Computed values

compound, symmetry, case, method, electron affinity χ [eV]
tetragonal intermetallic SrScIn(100) slab, P4/nmm, 9.8 Å thick film, rMS-RPBEl, 2.85